First-principles data

1. SrAcZn2 (Fm-3m): DFT-r2SCAN volume-normalized absorption cross section of a small nanosphere in water (400–700 nm) 17 μm²/μm³, volume-normalized absorption cross section of a small nanosphere in water (700–1350 nm) 5.8 μm²/μm³
2. monoclinic Sr-Mg-Ag compound SrMg$_{11}$Ag (C2/m, monoclinic): DFT-r2SCAN volume-normalized absorption cross section of a small nanosphere in water (400–700 nm) 10 μm²/μm³, volume-normalized absorption cross section of a small nanosphere in water (700–1350 nm) 2.5 μm²/μm³
3. AuSn4Sb2 (C2/m): r²SCAN+rVV10 volume-normalized absorption cross section of a small nanosphere in water (400–700 nm) 13 μm²/μm³, volume-normalized absorption cross section of a small nanosphere in water (700–1350 nm) 4.0 μm²/μm³
4. tetragonal Y-Zn compound YZn$_4$ (I4/mmm, tetragonal): DFT-r2SCAN volume-normalized absorption cross section of a small nanosphere in water (400–700 nm) 11 μm²/μm³, volume-normalized absorption cross section of a small nanosphere in water (700–1350 nm) 4.1 μm²/μm³
5. rhombohedral Sr-Rh-Zn compound SrRh$_2$Zn (R$\bar{3}$m, rhombohedral): DFT-r2SCAN volume-normalized absorption cross section of a small nanosphere in water (400–700 nm) 16 μm²/μm³, volume-normalized absorption cross section of a small nanosphere in water (700–1350 nm) 4.9 μm²/μm³
6. tetragonal Ti$_4$Ga$_2$AlGe$_5$ (titanium gallium aluminum germanide) (I$\bar{4}$m2, tetragonal): DFT-r2SCAN volume-normalized absorption cross section of a small nanosphere in water (400–700 nm) 10 μm²/μm³, volume-normalized absorption cross section of a small nanosphere in water (700–1350 nm) 4.7 μm²/μm³
7. Mg4In3Bi4 (Immm): r²SCAN+rVV10 volume-normalized absorption cross section of a small nanosphere in water (400–700 nm) 10 μm²/μm³, volume-normalized absorption cross section of a small nanosphere in water (700–1350 nm) 3.4 μm²/μm³
8. orthorhombic HfNb$_2$As (hafnium niobium arsenide) (Cmcm, orthorhombic): DFT-r2SCAN volume-normalized absorption cross section of a small nanosphere in water (400–700 nm) 12 μm²/μm³, volume-normalized absorption cross section of a small nanosphere in water (700–1350 nm) 4.5 μm²/μm³
9. orthorhombic Sr-Mg-In compound SrMgIn$_4$ (Immm, orthorhombic): DFT-r2SCAN volume-normalized absorption cross section of a small nanosphere in water (400–700 nm) 10 μm²/μm³, volume-normalized absorption cross section of a small nanosphere in water (700–1350 nm) 3.6 μm²/μm³
10. tetragonal La$_2$Ni$_4$BiSb$_3$ (lanthanum nickel bismuth antimonide) (P$\bar{4}$m2, tetragonal): DFT-r2SCAN volume-normalized absorption cross section of a small nanosphere in water (400–700 nm) 17 μm²/μm³, volume-normalized absorption cross section of a small nanosphere in water (700–1350 nm) 7.2 μm²/μm³
11. monoclinic In-Sn-Bi compound In$_2$SnBi$_3$ (P2$_1$/m, monoclinic): r²SCAN+rVV10 volume-normalized absorption cross section of a small nanosphere in water (400–700 nm) 5.9 μm²/μm³, volume-normalized absorption cross section of a small nanosphere in water (700–1350 nm) 1.5 μm²/μm³
12. cubic Ni$_2$Zn$_3$Ge (nickel zinc germanide) (Fd$\bar{3}$m, cubic): DFT-r2SCAN volume-normalized absorption cross section of a small nanosphere in water (400–700 nm) 14 μm²/μm³, volume-normalized absorption cross section of a small nanosphere in water (700–1350 nm) 4.5 μm²/μm³